First-principles data

Crystal & Space group & System & Method & Remark & Result \\
\hline
oxidation by aqueous H2O2 of the Si–Si bond in silicon modeled as a SiH(SiH3)2–SiH3 cluster & - & c(etchant) = 1 mol dm⁻³, one-step oxidation, no extra explicit water molecules & PBE0-D3(BJ)/SMD//B3LYP-D4 & this method missed its lab check; the change with temperature is unreliable; another saddle is lower in this method & lg(k/s⁻¹) per bond from Eyring theory at 80 °C and c(etchant) = 1 mol/L -12.7 \\
gas-phase reaction Mo(MeCp)(CO)(NO) + Si(NH2)(OSiH3)3 → MoH(NHSi(OSiH3)3)(MeCp)(CO)(NO) & - & second reactant: a molecular model of an amino group on oxide; surface modeled: silicon oxynitride & ωB97X-D3(BJ) & - & activation entropy at 298 K and 1 bar relative to the separated reactants on the singlet surface -228.9 J/(mol K); zero-point energy correction to the activation enthalpy from separated reactants (singlet pathway) -5.2 kJ mol⁻¹ \\
(10-14) facet of MnCl2 & - & reaction Mn* + PEt3(g) → Mn(PEt3)* at a top Mn atom (originally bonded to 5 Cl), 1.58 nm² surface cell & ωB97M-V//r2SCAN+rVV10 & not checked against measurements & energy of reaction for ligand uptake -1.48 eV \\
cubic boron nitride & - & C substituting for B next to C substituting for B, most stable geometry for each charge state & HSE & not checked against measurements & trace of the relaxation volume tensor for q = +1, E_F at the VBM -0.2 Å³; relaxation volume of the defect with charge +1, electron chemical potential at the CBM 0.4 Å³; minimum dE_f/dε over defect orientations for biaxial tensile strain in the (001) plane, q = +1, E_F at the VBM -20 meV/%; biaxial strain coefficient of the defect formation energy ((001) plane, tensile positive), highest value over all orientations, charge state +1, Fermi energy at the valence-band edge 19 meV/%; dE_f/dε for uniaxial stress ∥ [110] (ε > 0 in tension, q = +1, E_F = E_VBM, min. over orientations) -91 meV/%; formation energy change per unit tensile strain under [110] uniaxial stress, highest value over orientations, q = +1, E_F at the valence band maximum 79 meV/% \\
non-crystalline Ta2O5 with 4.7 surface OH per nm² & - & reaction O-Zr(C5H5)(NMe2)2* + H2O → O-Zr(C5H5)(NMe2)(OH)* + HNMe2 (co-reactant's ligand exchange; following O-H* + ZrCp(NMe2)3 → O-Zr(C5H5)(NMe2)2* + HNMe2; the grafted Zr is bonded to one O of the surface; one surface proton has also moved), 1.27 nm² surface cell & r2SCAN+rVV10 & one patch of a glass that a learned potential made; the starting surface has a lower form & zero-point-energy correction to E_a (intermediate as reference) 0.01 eV; ZPE correction to the transition state energy, referenced to the separated reactants 0.19 eV; ΔE_ZPE of adsorption, prior to reaction 0.12 eV \\
defect complex V_O + 2 H near the heterointerface of an amorphous HfO2 film on amorphous SiO2 & - & at a depth of 5.5 Å in amorphous HfO2 from interface 1 & TASK & one site in one model; a metastable level in HSE06; the same calculation in HSE06 missed its lab check & E_t − E_v (+2/+1), a-HfO2 4.51 eV; E_t − E_v (+1/0), a-HfO2 1.95 eV \\
α-cristobalite SiO2(101) with 4.9 single silanols per nm² & - & reaction Y-O-H* + TiCl4 → Y-O-TiCl3* + HCl (next cycle's ligand exchange; following O-H* + YCp3 → O-Y(C5H5)2* + CpH and then O-Y(C5H5)2* + H2O → O-Y(C5H5)(OH)* + CpH and then O-Y(C5H5)(OH)* + H2O → O-Y(OH)2* + CpH; the grafted Y is bonded to three O and one OH of the surface), 1.63 nm² cell & r2SCAN+rVV10 & a surface group had already gained or lost an atom, unlike in the equation; the starting fragment isn't quite the equation's & zero-point energy correction to the activation barrier from the adsorbed state -0.12 eV; ZPE correction to the TS energy (relative to separated reactants) -0.06 eV; ΔE_ZPE for reactant adsorption before reaction 0.06 eV; change in zero-point energy from isolated reactants to isolated products -0.07 eV \\
glassy Y2Si2O7 & - & one N2 molecule, at rest in the lowest-energy site of one cell, centered 2.47 Å from the nearest atom of the pristine glass, shortest contact N–O 2.54 Å & r2SCAN+rVV10 & a learned potential made the glass & sum of the net Bader charges of the molecule's atoms -0.06 e; molecular bond length 1.112 Å; max. glass-atom displacement 0.33 Å; host strain energy 0.22 eV \\
bcc W Σ13(510)[001] symmetric tilt GB with Si solute & - & at interstitial sites, 3.91 atoms nm⁻² of solute & LAK + Landauer transport & the same calculation in r2SCAN missed its lab check on pure metals' clean boundaries; may not be converged & impurity-induced excess boundary resistance (resistance × area) 0.606 fΩ m²; resistance-area product 1.46 fΩ m²; average reflection probability R 53.2 %; Landauer conductance divided by cross-sectional area 0.3638 ×10¹⁵ S/m² \\
solid Dy(C11H24N3)(C5H5)2 (C11H24N3 has SMILES CC(C)[N-]C(=NC(C)(C)C)NC(C)C) & - & molecular solid, Pbca (No. 61), 8 formula units per unit cell & rev-vdW-DF2 & this method missed its lab check on differences between like compounds; this functional's sublimation energies depend on the pseudopotentials & static energy of sublimation ΔE_sub, phonons and molecular vibrations excluded 139.0 kJ mol⁻¹; Δ_subH at 298 K (approximated by static Δ_subE − 2RT) 134.1 kJ mol⁻¹; intermolecular cohesive energy (molecules fixed in their crystal conformation) 143.3 kJ mol⁻¹; single-molecule energy change on optimisation in vacuo from the solid-state geometry -4.3 kJ mol⁻¹ \\
gaseous SnMe3(OSiH3) & - & name: trimethyl(siloxo)tin & binary-encounter-Bethe (BEB) theory on G0W0 levels//ωB97X-D3(BJ) & not checked against measurements & Maxwellian electron-impact ionization rate coefficient at T_e = 2 eV 3.9e-16 m³/s; Maxwellian electron-impact ionization rate coefficient at T_e = 3 eV 3.6e-15 m³/s; Maxwellian electron-impact ionization rate coefficient at T_e = 5 eV 2.5e-14 m³/s; Maxwellian electron-impact ionization rate coefficient at T_e = 10 eV 1.4e-13 m³/s \\
GaSe multilayer of 4 layers stacked AbbA-CaaC-BccB-CbbC & - & bottom-up stacking notation, uppercase anions & r2SCAN+rVV10 & not checked against measurements & valence band edge E_v relative to the upper vacuum level (at fractional position 0.07 along the line from Γ to K) -5.480 eV; fraction of the VBM state localized on layer 1 from the bottom 16 %; fraction of the VBM state localized on layer 2 from the bottom 38 %; fraction of the VBM state localized on layer 3 from the bottom 34 %; fraction of the VBM state localized on layer 4 from the bottom 12 %; zone-center conduction-band minimum (CBM) measured from the upper-surface vacuum level -3.767 eV \\
hydroxyl-terminated hexagonal La2O3(0001) with a surface OH density of 10.0 nm⁻² & - & Hf atom (in C7H11HfN; bonded to N and 5 C, and to 2 O of the surface) of the adsorbed product of the step O-H* + O-Hf(C5H5)(NMe2)2* → (O)2Hf(C5H5)(NMe2)* + HNMe2 (earlier: HfCp(NMe2)3 binds at O-H and loses NMe2 as HNMe2), areal coverage of 0.83 per square nanometer & r2SCAN ΔSCF on r2SCAN+rVV10 geometries & not checked against measurements; one of several forms of this termination; the surface is metastable, as it has a lower form; the product may have lower forms; a little less sure, as it converged slowly; less sure for a transition metal in a compound & Hf 4f7/2 BE shift vs. Hf bound to 3 N and 5 C in CpHf(NMe2)3 vapor -1.21 eV; final-state (screening) part of the Hf 4f7/2 shift (relative to Hf bonded to 3 N and 5 C in gaseous HfCp(NMe2)3) -0.69 eV \\
ordered Ga0.25Al0.75P & P-43m, #215 & Cr substituting for Ga, ordered alloy & r2SCAN with HSE06 band edges & this method missed its lab check on levels & zero-phonon energy for hole capture at a centre of charge -1 1.52 eV; Franck-Condon shift d_FC for capture of a hole by a center of charge -1 0.19 eV; average vibrational quantum for hole capture by a center of charge -1 38 meV; lower-bound Huang-Rhys factor for capture of a hole by the defect with charge -1 5.0; classical activation energy for non-radiative capture of a hole by the defect with charge -1 2.30 eV; PL FWHM (300 K, hole capture, initial charge -1) 0.25 eV \\
reaction Ru(Me-amd)2(CO)2* → Ru(Me-amd)2(CO)* + CO* on Ru(10-15) precovered with 5.9 CH3 per nm² & - & 1.69 nm² cell, Me-amd: N,N'-dimethylacetamidinate & optB88-vdW//rev-vdW-DF2 & the same calculation in rev-vdW-DF2 missed its lab check on clean surfaces' barriers; the saddle has no imaginary mode on a rigid slab; the layer rearranges into a higher form than its reference, and a lower one may exist; the search may have missed a lower arrangement of the layer & saddle-point energy with respect to the gaseous reactant -1.64 eV; transition-state destabilisation relative to the clean surface, both energies referenced to the gas (positive = less stable) 3.43 eV \\
uncoated RuAl(110) substrate & - & ordered monolayer of the thiol C6HF5S (R-SH → RS* + ½ H2, R = pentafluorophenyl), grafting density 2.66 molecules/nm², 1 per simulation cell & rev-vdW-DF2 & this kind of calculation missed its lab check; r2SCAN+rVV10's magnetism here may be an artefact; a packing with broken molecules is lower, so the layer may not last & SAM thickness (uncoated surface's top atom to molecules' top atom, H atoms excluded) 5.9 Å \\